Computed values

1. amorphous InGaZnO4 (cooled at 3 K/ps), In atom (bonded to 5 O at 2.04 to 2.37 Å), defect-free, quenched sample 1: HSE06 on r2SCAN geometries (remark: such values missed their lab check, which had only other elements; a learned potential made the glass) ¹¹⁵In C_Q -341 MHz
2. amorphous In-Ga-Zn oxide (In:Ga:Zn = 2:2:1), In atom (bonded to 6 O at 2.09 to 2.44 Å), defect-free, quenched sample 7: r2SCAN with semicore states (remark: such values missed their lab check, which had only other elements; a learned potential made the glass) ¹¹⁵In C_Q -263 MHz
3. amorphous In-Ga oxide (In:Ga = 1:1), In atom (with a share of the trapped electrons; neighbours O at 2.24, 2.30, 2.51 and 2.54 Å; nearest metal Ga at 3.23 Å; 3.88 Å from the defect) at interstitial H (charge -1; as a hydroxyl; nearest metals Ga at 2.4 Å, In at 2.6 Å, In at 2.7 Å, Ga at 2.8 Å and Ga at 2.9 Å): LAK on r2SCAN geometries (remark: such values missed their lab check, which had only other elements; a learned potential made the glass; the structure isn't a minimum in HSE06; metals trap two of the electrons, and in HSE06 such forms are almost never as stable as charge +1; includes a lasting rearrangement of the glass; the sign means little, as η is near 1) ¹¹⁵In C_Q 284 MHz, asymmetry parameter η of the electric field gradient tensor 0.93
4. non-crystalline In–Ga–Zn oxide with [In]:[Ga]:[Zn] = 1:1:2, In atom (bonded to 5 O; 2.13 Å from the defect) at an O vacancy (charge +2; the missing O was bonded to 2 In and 2 Zn; nearest metals Zn at 2.1 Å, In at 2.1 Å, In at 2.5 Å, Zn at 2.7 Å and Zn at 3.3 Å): r²SCAN (remark: such values missed their lab check, which had only other elements; a learned potential made the glass) ¹¹⁵In C_Q -231 MHz, asymmetry parameter η of the electric field gradient tensor 0.51
5. non-crystalline In–Ga–Zn oxide with [In]:[Ga]:[Zn] = 3:1:1, In atom (bonded to 4 O and 1 H; to 5 O without the defect; 1.79 Å from the defect) at an O vacancy holding two H (charge 0; as two H on metals; the missing O was bonded to 2 In and 2 Zn; nearest metals Zn at 1.9 Å, In at 2.2 Å, Zn at 2.5 Å, In at 2.5 Å and Zn at 3.0 Å): r²SCAN (remark: such values missed their lab check, which had only other elements; a learned potential made the glass) ¹¹⁵In C_Q 297 MHz, asymmetry parameter η of the electric field gradient tensor 0.70
6. amorphous In-Ga-Zn oxide (In:Ga:Zn = 2:1:1), In atom (bonded to 5 O; 3.20 Å from the defect) at interstitial H (charge +1; as a hydroxyl; nearest metals Zn at 2.6 Å, In at 2.6 Å, In at 2.6 Å, Zn at 3.0 Å and Ga at 3.0 Å): HSE06 on r2SCAN geometries (remark: such values missed their lab check, which had only other elements; a learned potential made the glass) ¹¹⁵In C_Q -332 MHz
7. amorphous In-Ga-Zn oxide (In:Ga:Zn = 1:1:4), In atom (bonded to 5 O; 3.91 Å from the defect) at an O vacancy (charge 0; the missing O was bonded to 1 In, 1 Ga and 1 Zn; nearest metals Ga at 1.4 Å, Zn at 1.5 Å, In at 2.8 Å, Ga at 3.3 Å and Zn at 3.5 Å): r²SCAN (remark: such values missed their lab check, which had only other elements; a learned potential made the glass; the sign means little, as η is near 1) ¹¹⁵In C_Q 141 MHz, asymmetry parameter η of the electric field gradient tensor 0.95
8. amorphous In-Ga-O with In:Ga = 3:1, In atom (bonded to 5 O at 2.06 to 2.21 Å), defect-free, melt-quenched sample 1: r2SCAN with semicore states (remark: such values missed their lab check, which had only other elements; a learned potential made the glass) ¹¹⁵In C_Q -240 MHz
9. In2O3 with an amorphous structure, In atom (with a share of the trapped electrons; neighbours O at 2.10, 2.11, 2.21 and 2.32 Å; nearest metal In at 2.96 Å; 1.51 Å from the defect) at an O vacancy (charge 0; the missing O was bonded to 3 In; nearest metals In at 1.5 Å, In at 2.0 Å, In at 2.3 Å, In at 3.4 Å and In at 3.6 Å): HSE06 on r2SCAN geometries (remark: such values missed their lab check, which had only other elements; a learned potential made the glass; it may ionize in a larger cell) ¹¹⁵In C_Q 159 MHz, asymmetry parameter η of the electric field gradient tensor 0.30
10. non-crystalline In–Ga–Zn oxide with [In]:[Ga]:[Zn] = 2:1:3, In atom (bonded to 6 O; 3.48 Å from the defect) at an O vacancy holding two H (charge 0; as two H on metals; the missing O was bonded to 1 In and 2 Zn; nearest metals Zn at 2.2 Å, In at 2.2 Å, Zn at 2.4 Å, In at 2.9 Å and Zn at 3.2 Å): HSE06 on r2SCAN geometries (remark: such values missed their lab check, which had only other elements; a learned potential made the glass) ¹¹⁵In C_Q -91 MHz
11. non-crystalline In–Ga–Zn oxide with [In]:[Ga]:[Zn] = 10:1:1, In atom (bonded to 6 O; to 5 O without the defect; 3.14 Å from the defect) at interstitial H (charge -1; as a hydroxyl; nearest metals In at 2.4 Å, In at 2.5 Å, In at 2.5 Å, In at 2.6 Å and In at 3.1 Å): HSE06 on r2SCAN geometries (remark: such values missed their lab check, which had only other elements; a learned potential made the glass; it may ionize in a larger cell; metals trap two of the electrons, and in HSE06 such forms are almost never as stable as charge +1; includes a lasting rearrangement of the glass; the sign means little, as η is near 1) ¹¹⁵In C_Q -234 MHz
12. non-crystalline In–Ga–Zn oxide with [In]:[Ga]:[Zn] = 5:1:6, In atom (bonded to 5 O; 2.96 Å from the defect) at interstitial H (charge -1; as H on metal; nearest metals Zn at 1.7 Å, In at 2.0 Å, In at 2.8 Å, In at 3.0 Å and Zn at 3.1 Å): r²SCAN (remark: such values missed their lab check, which had only other elements; a learned potential made the glass; usually not the lowest form at this charge) ¹¹⁵In C_Q -164 MHz, asymmetry parameter η of the electric field gradient tensor 0.16
13. non-crystalline In–Ga–Zn oxide with [In]:[Ga]:[Zn] = 4:2:3, In atom (bonded to 6 O; 3.13 Å from the defect) at interstitial H (charge -1; as H on metal; nearest metals Zn at 1.6 Å, In at 2.1 Å, In at 2.9 Å, In at 3.0 Å and In at 3.1 Å): HSE06 on r2SCAN geometries (remark: such values missed their lab check, which had only other elements; a learned potential made the glass; usually not the lowest form at this charge) ¹¹⁵In C_Q 148 MHz
14. non-crystalline In–Ga–Zn oxide with [In]:[Ga]:[Zn] = 1:2:1, In atom (bonded to 5 O; 3.37 Å from the defect) at interstitial H (charge -1; as a hydroxyl; nearest metals Ga at 2.4 Å, In at 2.5 Å, Ga at 3.0 Å, In at 3.3 Å and Ga at 3.3 Å): HSE06 on r2SCAN geometries (remark: such values missed their lab check, which had only other elements; a learned potential made the glass; metals trap two of the electrons, and in HSE06 such forms are almost never as stable as charge +1; includes a lasting rearrangement of the glass) ¹¹⁵In C_Q -169 MHz
15. non-crystalline In–Ga–Zn oxide with [In]:[Ga]:[Zn] = 3:2:1, In atom (bonded to 5 O; 3.96 Å from the defect) at an O vacancy (charge 0; the missing O was bonded to 3 In and 1 Ga; nearest metals Ga at 1.4 Å, In at 1.8 Å, In at 2.3 Å, In at 2.9 Å and Ga at 3.7 Å): r²SCAN (remark: such values missed their lab check, which had only other elements; a learned potential made the glass; the structure isn't a minimum in HSE06) ¹¹⁵In C_Q 219 MHz, asymmetry parameter η of the electric field gradient tensor 0.61
16. amorphous In-Zn oxide (In:Zn = 5:1), In atom (bonded to 5 O at 2.07 to 2.26 Å), defect-free, quenched sample 2: r2SCAN with semicore states (remark: such values missed their lab check, which had only other elements; a learned potential made the glass) ¹¹⁵In C_Q -213 MHz
17. amorphous In-Ga-Zn oxide (In:Ga:Zn = 1:3:2), In atom (bonded to 5 O; to 6 O without the defect; 2.47 Å from the defect) at an O vacancy (charge 0; the missing O was bonded to 1 In, 1 Ga and 1 Zn; nearest metals Zn at 1.5 Å, Ga at 1.6 Å, In at 2.5 Å, Ga at 3.1 Å and Ga at 3.1 Å): HSE06 on r2SCAN geometries (remark: such values missed their lab check, which had only other elements; a learned potential made the glass) ¹¹⁵In C_Q -191 MHz
18. amorphous In-Zn-O with In:Zn = 1:1, In atom (bonded to 6 O at 2.06 to 2.58 Å), defect-free, melt-quenched sample 3: HSE06 on r2SCAN geometries (remark: such values missed their lab check, which had only other elements; a learned potential made the glass; the sign means little, as η is near 1) ¹¹⁵In C_Q 279 MHz
19. amorphous In-Zn-O with In:Zn = 1:3, In atom (bonded to 6 O at 2.15 to 2.22 Å), defect-free, melt-quenched sample 1: r2SCAN with semicore states (remark: such values missed their lab check, which had only other elements; a learned potential made the glass) ¹¹⁵In C_Q 77 MHz
20. amorphous In-Zn-O with In:Zn = 2:1, In atom (bonded to 5 O at 2.10 to 2.28 Å), defect-free, melt-quenched sample 2: r2SCAN with semicore states (remark: such values missed their lab check, which had only other elements; a learned potential made the glass) ¹¹⁵In C_Q 332 MHz
21. non-crystalline In–Ga–Zn oxide with [In]:[Ga]:[Zn] = 2:1:2, In atom (bonded to 5 O; 2.78 Å from the defect) at interstitial H (charge +1; as a hydroxyl; nearest metals In at 2.5 Å, Zn at 2.7 Å, In at 2.8 Å, Ga at 2.9 Å and In at 3.1 Å): r²SCAN (remark: such values missed their lab check, which had only other elements; a learned potential made the glass) ¹¹⁵In C_Q 221 MHz, asymmetry parameter η of the electric field gradient tensor 0.85
22. amorphous In-Zn oxide (In:Zn = 1:5), In atom (bonded to 6 O; 3.82 Å from the defect) at an O vacancy (charge 0; the missing O was bonded to 3 In; nearest metals In at 1.8 Å, In at 1.9 Å, In at 2.3 Å, Zn at 3.1 Å and Zn at 3.2 Å): r²SCAN (remark: such values missed their lab check, which had only other elements; a learned potential made the glass) ¹¹⁵In C_Q -169 MHz, asymmetry parameter η of the electric field gradient tensor 0.10
23. non-crystalline In–Ga–Zn oxide with [In]:[Ga]:[Zn] = 4:1:1, In atom (bonded to 6 O; 3.54 Å from the defect) at interstitial H (charge +1; as a hydroxyl; nearest metals In at 2.4 Å, In at 2.8 Å, In at 2.8 Å, In at 2.9 Å and Ga at 3.0 Å): LAK on r2SCAN geometries (remark: such values missed their lab check, which had only other elements; a learned potential made the glass) ¹¹⁵In C_Q 223 MHz
24. non-crystalline In–Ga–Zn oxide with [In]:[Ga]:[Zn] = 5:1:3, In atom (bonded to 6 O; 3.62 Å from the defect) at interstitial H (charge +1; as a hydroxyl; nearest metals Zn at 2.3 Å, Zn at 2.6 Å, In at 2.6 Å, In at 2.6 Å and Ga at 2.8 Å): LAK on r2SCAN geometries (remark: such values missed their lab check, which had only other elements; a learned potential made the glass) ¹¹⁵In C_Q 159 MHz
25. amorphous In-Ga-O with In:Ga = 1:2, In atom (with a share of the trapped electrons; neighbours O at 2.02, 2.08 and 2.51 Å; nearest metal In at 2.72 Å; 2.62 Å from the defect) at an O vacancy holding one H (charge -1; as H on metal; the missing O was bonded to 2 In and 2 Ga; nearest metals Ga at 1.9 Å, Ga at 2.4 Å, In at 2.5 Å, In at 2.6 Å and In at 2.7 Å): r²SCAN (remark: such values missed their lab check, which had only other elements; a learned potential made the glass; metals trap two of the electrons, and in HSE06 such forms are almost never as stable as charge +1) ¹¹⁵In C_Q 489 MHz, asymmetry parameter η of the electric field gradient tensor 0.56